The (010) facet of YO2 (C2/m, monoclinic) (5.6 Å film) was studied in DFT-PBEsol, where its IP equals 3.8 eV.

The (010) facet of RbCl2F (Cm, monoclinic) (11.5 Å film) was studied in DFT (LDA), where its IP equals 6.2 eV.

Within DFT-HSE06, substitutional lead on the scandium site in a sheet of ScPS4 (1 in 6) is found to have an IP of 6.9 eV.

The (11-20) surface of InAl4P3Sb2 (R3m) (6.2 Å film) was studied in SOGGA, where its IP equals 5.1 eV.

The (100) surface of Ra2TeF2 (I4/mmm) (8.9 Å film) was studied in DFT-PBEsol, where its IP equals 2.3 eV.

Within r2SCAN+D3(BJ)-ATM, the (100) facet of AlB2N2P (I-4m2, tetragonal) (5.9 Å film) (remark: doubtful: the cells may differ in a second way, such as a distortion that only some of them made, so their differences needn't come from the stated change) is found to have an IP of 4.7 eV.

An atomically thin sheet of HfSnPtSe6 was studied in HISS, where its IP equals 6.6 eV.

Within DFT-PBEsol, a (010) film of ScBiS2 (about 7 Å thick ({11-20} on the underlying hexagonal axes), with La for the outermost Sc) (remark: doubtful: the cells may differ in a second way, such as a distortion that only some of them made, so their differences needn't come from the stated change) is found to have an IP of 3.0 eV.

The (100) surface of ScBiO3 (Pnma) (11.7 Å film) was studied in DFT-r2SCAN, where its IP equals 5.7 eV.

Within DFT-PBEsol, the (100) facet of Ba2AgSbO6 (I4/m, tetragonal) (11.2 Å film) is found to have an IP of 5.6 eV.

The (001) facet of Zn2WO4 (C2/c, monoclinic) (6.5 Å film) was studied in DFT-r2SCAN (remark: doubtful: the cells may differ in a second way, such as a distortion that only some of them made, so their differences needn't come from the stated change), where its IP equals 5.3 eV.

Within DFT-HSE06, the (110) facet of CuGa2AsSe2 (Cmc21, orthorhombic) (11.9 Å film) is found to have an IP of 5.2 eV.

The (110) facet of half-Heusler HfRhAs (F-43m, cubic) (10.6 Å film) was studied in DFT-HSE06, where its IP equals 3.9 eV.

Within DFT-PBEsol, the (11-20) facet of InSnBr3 (R-3, rhombohedral) (7.8 Å film) is found to have an IP of 5.4 eV.

Within HISS, an atomically thin sheet of Ti2TeSe6 is found to have an IP of 6.1 eV.

Within DFT-PBEsol, the (010) facet of Ga4P3Sb (Cm, monoclinic) (7.9 Å film) is found to have an IP of 5.1 eV.

Within DFT-HSE06, the (110) facet of MgHN (Ama2, orthorhombic) (5.3 Å film) is found to have an IP of 5.1 eV.

Within DFT-r2SCAN, the (001) facet of scheelite-type NaReO4 (5.8 Å film) is found to have an IP of 8.4 eV.

Within DFT-HSE06, the (11-20) facet of BeZn2Te3 (P3m1, trigonal) (4.2 Å film) is found to have an IP of 6.0 eV.

Substitutional chlorine on the bromine site (next to 1 Ca and 2 Pb) in a sheet of Ca2PbBr6 (1 in 18) was studied in DFT-PBEsol, where its IP equals 7.0 eV.

The (11-20) surface of Y2CN2O2 (P-3m1) (9.2 Å film) was studied in DFT-PBEsol, where its IP equals 4.6 eV.

The (100) facet of TlGaSe2 (I4/mcm, tetragonal) (8.0 Å film) was studied in DFT-r2SCAN, where its IP equals 6.1 eV.

Within optB88-vdW, the (010) surface of ZnSiO3 (Pnc2) (7.2 Å film) is found to have an IP of 6.6 eV.

Within DFT-HSE06, the (100) surface of Ni4ZnO5 (C2/m) (4.3 Å film) (remark: not the ground state; doubtful) is found to have an IP of 7.6 eV.

Within r2SCAN+SOC, the (001) facet of Li3Ba2NbN4 (C2/c, monoclinic) (9.6 Å film) is found to have an IP of 3.1 eV.

Within HSE12, the (001) facet of BaSn2O3 (Imma, orthorhombic) (5.1 Å film) is found to have an IP of 4.9 eV.

Within DFT-r2SCAN, the (100) surface of SiSn (Pnnm) (12.0 Å film, hydrogen-capped) is found to have an IP of 4.9 eV.

Within DFT-HSE06, the (11-20) facet of TiSi2C3 (P3m1, trigonal) (4.7 Å film) is found to have an IP of 4.9 eV.

An atomically thin sheet of Hf5SSe8Te (Cm, monoclinic) (1 layer) was studied in HSE03, where its IP equals 5.8 eV.

Within DFT-r2SCAN, the (110) facet of NaPoSe2 (I41/amd, tetragonal) (8.4 Å film) is found to have an IP of 4.6 eV.

The (100) facet of Y2VAsO8 (I-4m2, tetragonal) (10.6 Å film) was studied in rSCAN, where its IP equals 7.7 eV.

Within MS1, an atomically thin sheet of TiCl2 (Fmm2, orthorhombic) (4 layers) is found to have an IP of 4.2 eV.